Computed values

compound, space group, case, method, remark, result
Y8RuCu2, C2/m, "(100) facet, 8.1 Å thick layer", WC, -, "near-Fermi-level density of states (DOS, window half-width ≈ 0.2 eV) 1.066 states/eV per atom"
LiO2, Pa-3, "(001) surface, 7.2 Å film", HISS, -, "near-Fermi-level density of states (DOS, window half-width ≈ 0.2 eV) 0.590 states/eV per atom"
Ta4GaGeC2, P-6m2, "(11-20) surface, 6.3 Å film", r2SCAN+SOC, -, "near-Fermi-level density of states (DOS, window half-width ≈ 0.2 eV) 0.459 states/eV per atom"
ScAu2Zn, Fm-3m, "(110) facet, 4.6 Å thick layer", optPBE-vdW, -, "near-Fermi-level density of states (DOS, window half-width ≈ 0.2 eV) 0.682 states/eV per atom"
NbW2S3Te3, Cm, -, hybrid DFT (HSE06), -, "near-Fermi-level density of states (DOS, window half-width ≈ 0.2 eV) 0.283 states/eV per atom"
ScZr2N3, -, "(10-10) slab, around 11 Å thick, {211} surface in the parent cubic setting, substitutional C on the outermost N sites", DFT-PBEsol, -, "near-Fermi-level density of states (DOS, window half-width ≈ 0.2 eV) 0.494 states/eV per atom"
Mg3NiIn3Ge2, P-62m, "(10-10) facet, 18.8 Å thick layer", r2SCAN+rVV10, -, "near-Fermi-level density of states (DOS, window half-width ≈ 0.2 eV) 0.279 states/eV per atom"
VB3, R-3m, -, TASK, -, "near-Fermi-level density of states (DOS, window half-width ≈ 0.2 eV) 0.138 states/eV per atom"
Hf6Al2N, Fm-3m, "(111) facet, 10.0 Å thick layer", DFT (r2SCAN), -, "near-Fermi-level density of states (DOS, window half-width ≈ 0.2 eV) 0.973 states/eV per atom"
RuCo2GeSi2, P4mm, "(110) facet, 4.1 Å thick layer", DFT (r2SCAN), -, "near-Fermi-level density of states (DOS, window half-width ≈ 0.2 eV) 0.506 states/eV per atom; DOS spin polarization near EF -29.07 %; maximum atom-resolved spin moment 1.101 μ_B"
PdAg4Sn, C2/m, "(010) facet, 6.4 Å thick layer", hybrid DFT (HSE06), -, "near-Fermi-level density of states (DOS, window half-width ≈ 0.2 eV) 0.306 states/eV per atom"
RhZn, -, "(110) slab, roughly 10 angstroms thick", OFR2, -, "near-Fermi-level density of states (DOS, window half-width ≈ 0.2 eV) 0.871 states/eV per atom"
Mg6Ir2Ag, P-3m1, "(10-10) surface, 7.9 Å film", TASK, doubtful, "near-Fermi-level density of states (DOS, window half-width ≈ 0.2 eV) 0.380 states/eV per atom"
TaCu2, P6/mmm, "(11-20) facet, 4.2 Å thick layer", vdW-DF3-opt1, -, "near-Fermi-level density of states (DOS, window half-width ≈ 0.2 eV) 1.146 states/eV per atom"
PtPd8Sn2, Immm, "(001) facet, 17.8 Å thick layer", DFT (LDA), -, "near-Fermi-level density of states (DOS, window half-width ≈ 0.2 eV) 0.615 states/eV per atom"
GaGeSb, R-3m, -, hybrid DFT (HSE06), -, "near-Fermi-level density of states (DOS, window half-width ≈ 0.2 eV) 0.036 states/eV per atom"
FeCo5, P-3m1, "(10-10) facet, 6.8 Å thick layer", DFT-PBEsol, "doubtful: the cells may differ in a second way, such as a distortion that only some of them made, so their differences needn't come from the stated change", "near-Fermi-level density of states (DOS, window half-width ≈ 0.2 eV) 1.095 states/eV per atom; DOS spin polarization near EF -61.62 %; maximum atom-resolved spin moment 2.446 μ_B"
Ni3Si, I4/mmm, "(100) facet, 8.7 Å thick layer", DFT (r2SCAN), -, "near-Fermi-level density of states (DOS, window half-width ≈ 0.2 eV) 1.048 states/eV per atom"
CoNiAl6, R3m, "(11-20) facet, 4.1 Å thick layer", DFT (r2SCAN), -, "near-Fermi-level density of states (DOS, window half-width ≈ 0.2 eV) 0.500 states/eV per atom; DOS spin polarization near EF -22.95 %; maximum atom-resolved spin moment 2.055 μ_B"
PdAg3, P63/mmc, -, hybrid DFT (HSE06), -, "near-Fermi-level density of states (DOS, window half-width ≈ 0.2 eV) 0.234 states/eV per atom"
Co2Ni3As2, -, "(010) slab, thickness ≈ 11 Å, indices referred to the ordered cell", DFT (LDA), -, "near-Fermi-level density of states (DOS, window half-width ≈ 0.2 eV) 1.101 states/eV per atom; DOS spin polarization near EF -28.30 %; maximum atom-resolved spin moment 1.203 μ_B"
LaPdSi, P63/mmc, "(11-20) facet, 6.3 Å thick layer", DFT (r2SCAN), -, "near-Fermi-level density of states (DOS, window half-width ≈ 0.2 eV) 0.986 states/eV per atom"
Cu3Al4, R-3m, "(11-20) surface, 7.0 Å film", hybrid DFT (HSE06), -, "near-Fermi-level density of states (DOS, window half-width ≈ 0.2 eV) 0.309 states/eV per atom"
TbAl2Si2, P-3m1, -, r2SCAN+SOC, -, "near-Fermi-level density of states (DOS, window half-width ≈ 0.2 eV) 1.133 states/eV per atom; maximum atom-resolved spin moment 5.703 μ_B; maximum magnitude of the site-projected orbital moment 0.449 μ_B"
EuAuAs, P63/mmc, "(11-20) facet, 6.6 Å thick layer", DFT (r2SCAN), -, "near-Fermi-level density of states (DOS, window half-width ≈ 0.2 eV) 1.605 states/eV per atom; DOS spin polarization near EF 95.35 %; maximum atom-resolved spin moment 6.905 μ_B"
Ti4FeZn, P4/mmm, "(110) facet, 8.3 Å thick layer", MS0, -, "near-Fermi-level density of states (DOS, window half-width ≈ 0.2 eV) 0.748 states/eV per atom; DOS spin polarization near EF -2.87 %; maximum atom-resolved spin moment 1.152 μ_B"
RuN2, Pnnm, "(100) surface, 8.1 Å film", DFT (r2SCAN), -, "near-Fermi-level density of states (DOS, window half-width ≈ 0.2 eV) 0.447 states/eV per atom"
NiSi2P3, Imm2, "(100) surface, 5.2 Å film", r2SCAN+rVV10, -, "near-Fermi-level density of states (DOS, window half-width ≈ 0.2 eV) 0.375 states/eV per atom"
La3PtCu, C2/m, "(010) facet, 6.1 Å thick layer", DFT (r2SCAN), -, "near-Fermi-level density of states (DOS, window half-width ≈ 0.2 eV) 1.036 states/eV per atom"
YIrSi, Pnma, "(010) facet, 4.2 Å thick layer", r2SCAN+SOC, -, "near-Fermi-level density of states (DOS, window half-width ≈ 0.2 eV) 0.689 states/eV per atom"
Nb4Mo, I4/m, "(100) facet, 10.9 Å thick layer", DFT-PBEsol, -, "near-Fermi-level density of states (DOS, window half-width ≈ 0.2 eV) 1.082 states/eV per atom"
Ti2InN MAX phase, -, "(10-10) facet, 7.9 Å thick layer", DFT-PBEsol, -, "near-Fermi-level density of states (DOS, window half-width ≈ 0.2 eV) 0.948 states/eV per atom"